TPSS gives a v_Si^{0} center (next to 4 Sn) in trigonal SnGeSi (space group P3m1) (24-atom cell, from the pure elements) (remark: doubtful: it includes the strain energy of another functional's geometry) a defect formation energy of 1.03 eV.
PBEsol predicts that a v_Si^{0} center (site 3 of 3) in orthorhombic GeSi3 (space group Pmm2) (under +1% of biaxial strain in the (100) plane ({110} on the underlying cubic axes), 32-atom cell, Si-rich) has a defect formation energy of 3.23 eV.
optB88-vdW gives a neutral N vacancy (site 3 of 4) in InGa5N6 (space group R3) (24-atom cell, from the pure elements) (remark: doubtful: it includes the strain energy of another functional's geometry) a defect formation energy of 3.14 eV.
PET-MAD-S 1.6 (machine-learned potential) predicts that a Se_Sn^{0} center (next to 6 Se) in trigonal SnMoS2Se2 (space group P3m1) (36-atom cell, from the pure elements) (remark: doubtful: it includes the strain energy of another functional's geometry) has a defect formation energy of 1.14 eV.
PBE+D3(BJ) predicts that a Ti_Nb^{0} center in hexagonal NbTiS4 (space group P-6m2) (24-atom cell, from the pure elements) has a defect formation energy of -0.12 eV.
r2SCAN predicts that a neutral Ga vacancy in PtGa (space group P213) (32-atom cell, Ga-rich) (remark: doubtful: it includes the strain energy of another functional's geometry) has a defect formation energy of 2.16 eV.
PBE predicts that a v_Sn^{0} center (6-fold site) in spinel Sn3N4 (space group Fd-3m) (28-atom cell, Sn-rich) has a defect formation energy of 7.15 eV.
PET-OMat-S (machine-learned potential) predicts that a Ge_Si^{0} center (site 2 of 5) in monoclinic GeSi5N8 (space group Pm) (28-atom cell, from the pure elements) has a defect formation energy of 2.65 eV.
MACE-MPA-0 (machine-learned potential) predicts that a v_Hf^{0} center (site 2 of 2) in monoclinic Hf2ZrTiO8 (space group Pm) (24-atom cell, from the pure elements) has a defect formation energy of 13.31 eV.
PBE predicts that a neutral Ge vacancy (site 4 of 5) in Ge5Si7 (space group P1) (24-atom cell, Ge-rich) (remark: doubtful) has a defect formation energy of 2.31 eV.
PBE+D3 gives a v_Si^{0} center (site 2 of 4) in rhombohedral PbSi4C5 (space group R3m) (30-atom cell, from the pure elements) (remark: doubtful: it includes the strain energy of another functional's geometry) a defect formation energy of 0.63 eV.
r2SCAN gives a Se_Mg^{0} center in tetragonal MgGaAlSe4 (space group I-4) (35-atom cell, from the pure elements) (remark: doubtful: it includes the strain energy of another functional's geometry) a defect formation energy of 4.46 eV.